DFT results

Formula, Symmetry, Theory, Remark, Alloy formation enthalpy from the P42/mcm parent compounds Ni2InSn3 and Ni2InBi3 [meV atom⁻¹]
Bi5 In2 Ni4 Sn1, P-42m, BEEF-vdW, doubtful: it includes the strain energy of another functional's geometry, 15.99